Simulation summary

Calculations on Zn3ScAlS6 (R3m) with LDA+U yield a hole conductivity effective mass (directional harmonic mean) of 1.145 m_0.

With LDA, we obtain for CaLaBiTe (#160) a softest optical mode frequency at q = 0 (negative if unstable) of 88.43 cm⁻¹.